| Compound | Symmetry | Method | Density of electronic states g(E) within roughly 0.4 eV on either side of the Fermi level [states/eV per atom] |
|---|---|---|---|
| trigonal Ca3TiAl2O9 | P-3m1, No. 164 | optB88-vdW | 0.464 |